Calculated properties

## conversion of Ga(OH)2(OGaCl2(H2O))(H2O) into GaCl2(OH)(H2O) and Ga(OH)3(H2O) by reaction with H2O in water, un-ionized molecules at 1 M in pure water, without explicit solvation
LC-ωPBE-D3(BJ)/SMD//B3LYP-D4 results
remark: checked against only a few measurements
G(products) − G(reactants) at 25 °C: 42.6 kJ mol⁻¹

## aq. reaction producing PH3 + AlFCl2(H2O) from HF + AlCl2(PH2)(H2O), un-ionized molecules at 1 M in pure water, without explicit solvation
PBE0-D3(BJ)/SMD//B3LYP-D4 results
remark: checked against only a few measurements; the continuum hydrates HF too weakly
G(products) − G(reactants) at 25 °C: -125.9 kJ mol⁻¹

## aq. reaction producing HCl + SiH2(OH)(OGeH3) from HOCl + SiH2(OH)(GeH3), un-ionized molecules at 1 M in pure water, without explicit solvation
ωB97M-V/SMD//B3LYP-D4 results
remark: checked against only a few measurements
G(products) − G(reactants) at 25 °C: -376.7 kJ mol⁻¹
electronic reaction energy: -382.3 kJ mol⁻¹

## conversion of In(OH)2(OInCl2(H2O))(H2O) into InCl2(OH)(H2O) and In(OH)3(H2O) by reaction with H2O in water, un-ionized molecules at 1 M in pure water, without explicit solvation
r²SCAN-D4/SMD//B3LYP-D4 results
remark: checked against only a few measurements
G(products) − G(reactants) at 25 °C: 44.8 kJ mol⁻¹

## aq. reaction producing NH3 + TiF3(OOH) from H2O2 + TiF3(NH2), un-ionized molecules at 1 M in pure water, without explicit solvation
LC-ωPBE-D3(BJ)/SMD//B3LYP-D4 results
remark: checked against only a few measurements
G(products) − G(reactants) at 25 °C: -50.0 kJ mol⁻¹

## aq. reaction producing CH3COOH + SiF2(OH)(OCH3) from CH3C(O)OOH + SiF2(OH)(CH3), un-ionized molecules at 1 M in pure water, without explicit solvation
ωB97M-V/C-PCM//B3LYP-D4 results
remark: checked against only a few measurements
G(products) − G(reactants) at 25 °C: -319.0 kJ mol⁻¹

## the aqueous reaction Si(OH)(CH3)2(OSi(OH)3) + H2O2 → Si(OH)(CH3)2(OOH) + Si(OH)4, undissociated molecules at 1 mol/L in pure water, no explicit solvent
LC-ωPBE-D3(BJ)/SMD//B3LYP-D4 results
remark: checked against only a few measurements
G(products) − G(reactants) at 25 °C: 23.9 kJ mol⁻¹

## aq. reaction producing Si(OH)4 + Si2H6 from H2O + Si(OH)3(SiH2SiH3), un-ionized molecules at 1 M in pure water, without explicit solvation
LC-ωPBE-D3(BJ)/SMD//B3LYP-D4 results
remark: checked against only a few measurements
G(products) − G(reactants) at 25 °C: -112.6 kJ mol⁻¹

## aq. reaction producing H2SO4 + Ge(OH)2(GeH3)(OGeH3) from S(O)2(OH)(OOH) + Ge(OH)2(GeH3)2, un-ionized molecules at 1 M in pure water, without explicit solvation
ωB97M-V/SMD//B3LYP-D4 results
remark: checked against only a few measurements
G(products) − G(reactants) at 25 °C: -400.3 kJ mol⁻¹
electronic reaction energy: -402.6 kJ mol⁻¹

## the aqueous reaction H2O2 + Si(OH)3(Si(OH)3) → H2O + Si(OH)3(OSi(OH)3), undissociated molecules at 1 mol/L in pure water, no explicit solvent
PBE0-D3(BJ)/SMD//B3LYP-D4 results
remark: checked against only a few measurements
G(products) − G(reactants) at 25 °C: -564.5 kJ mol⁻¹

## the aqueous reaction SiHF3 + HOCl → HCl + SiF3(OH), undissociated molecules at 1 mol/L in pure water, no explicit solvent
ωB97M-V/SMD//B3LYP-D4 results
remark: checked against only a few measurements
G(products) − G(reactants) at 25 °C: -357.6 kJ mol⁻¹
electronic reaction energy: -363.5 kJ mol⁻¹

## aqueous reaction S(O)2(OH)(OOH) + H16Si10 (SMILES [SiH2]1[SiH]2[SiH2][SiH]3[SiH2][SiH]1[SiH2][SiH]([SiH2]2)[SiH2]3) → H2SO4 + H16OSi10 (SMILES O[SiH]1[SiH]2[SiH2][SiH]3[SiH2][SiH]([SiH2]2)[SiH2][SiH]1[SiH2]3), un-ionized molecules at 1 M in pure water, without explicit solvation
LC-ωPBE-D3(BJ)/SMD//B3LYP-D4 results
remark: checked against only a few measurements
G(products) − G(reactants) at 25 °C: -427.7 kJ mol⁻¹

## aq. reaction producing HCl + Si(SiH3)3(OSiH3) from HOCl + Si(SiH3)4, un-ionized molecules at 1 M in pure water, without explicit solvation
ωB97M-V/C-PCM//B3LYP-D4 results
remark: checked against only a few measurements
G(products) − G(reactants) at 25 °C: -384.9 kJ mol⁻¹

## reaction HF + Si(OH)3(CH2Si(OH)3) → Si(OH)3(CH3) + SiF(OH)3 in aqueous solution, un-ionized molecules at 1 M in pure water, without explicit solvation
ωB97M-V/C-PCM//B3LYP-D4 results
remark: checked against only a few measurements
G(products) − G(reactants) at 25 °C: -127.6 kJ mol⁻¹

## aq. reaction producing HCl + SiH3(OH) from HOCl + SiH4, un-ionized molecules at 1 M in pure water, without explicit solvation
ωB97M-V/C-PCM//B3LYP-D4 results
remark: checked against only a few measurements
G(products) − G(reactants) at 25 °C: -328.1 kJ mol⁻¹

## aq. reaction producing Sn(OH)3(NH2) + SnF3(OH) from H2O + Sn(OH)3(NHSnF3), un-ionized molecules at 1 M in pure water, without explicit solvation
DLPNO-CCSD(T)/CBS//B3LYP-D4 plus ωB97M-V/SMD solvation results
remark: checked against only a few measurements
G(products) − G(reactants) at 25 °C: -4.6 kJ mol⁻¹

## aq. reaction producing HCl + SiH2(OH)(OSbH2) from HOCl + SiH2(OH)(SbH2), un-ionized molecules at 1 M in pure water, without explicit solvation
PBE0-D3(BJ)/SMD//B3LYP-D4 results
remark: checked against only a few measurements
G(products) − G(reactants) at 25 °C: -317.5 kJ mol⁻¹

## aq. reaction producing HCl + GeH(OH)(SiH3)(OSiH3) from HOCl + GeH(OH)(SiH3)2, un-ionized molecules at 1 M in pure water, without explicit solvation
DLPNO-CCSD(T)/CBS//B3LYP-D4 plus ωB97M-V/SMD solvation results
remark: checked against only a few measurements
G(products) − G(reactants) at 25 °C: -363.8 kJ mol⁻¹

## aqueous reaction NH2OH + H16OSi10 (SMILES O[SiH]1[SiH]2[SiH2][SiH]3[SiH2][SiH]([SiH2]2)[SiH2][SiH]1[SiH2]3) → H19NO2Si10 (SMILES NO[SiH](O)[SiH]1[SiH2][SiH]2[SiH2][SiH2][SiH2][SiH]([SiH2]2)[SiH2]1), un-ionized molecules at 1 M in pure water, without explicit solvation
ωB97M-V/C-PCM//B3LYP-D4 results
remark: checked against only a few measurements
G(products) − G(reactants) at 25 °C: -49.5 kJ mol⁻¹

## aq. reaction producing SiH2(OH)(NH2) + H2 from SiH3(NH2) + H2O, un-ionized molecules at 1 M in pure water, without explicit solvation
ωB97M-V/C-PCM//B3LYP-D4 results
remark: checked against only a few measurements
G(products) − G(reactants) at 25 °C: -88.9 kJ mol⁻¹

## aq. reaction producing SiF(ONH2)(SiH3)2 + SiH4 from SiF(SiH3)3 + NH2OH, un-ionized molecules at 1 M in pure water, without explicit solvation
DLPNO-CCSD(T)/CBS//B3LYP-D4 plus ωB97M-V/SMD solvation results
remark: checked against only a few measurements
G(products) − G(reactants) at 25 °C: -87.9 kJ mol⁻¹

## the aqueous reaction NH2OH + Ge(OH)3(GeH3) → Ge(OH)3(ONH2) + GeH4, undissociated molecules at 1 mol/L in pure water, no explicit solvent
DLPNO-CCSD(T)/CBS//B3LYP-D4 plus ωB97M-V/SMD solvation results
remark: checked against only a few measurements
G(products) − G(reactants) at 25 °C: 5.8 kJ mol⁻¹